First-principles data

formula	space group	system	theory	density of states within about 0.2 eV of the Fermi level [states/eV per atom]
RuNi2Si6	P-3m1	(10-10) face, 13.3 Å thin film	DFT (PBEsol)	0.320
AgCu2Sn	-	(100) slab, around 9 Å in thickness, indices relative to the ordered structure's axes	DFT (PBEsol)	0.299
YCu	-	(110) slab, ~7 Å thick	DFT (LDA)	0.920
AuAg	R-3m	(10-10) face, 5.1 Å thin film	WC	0.309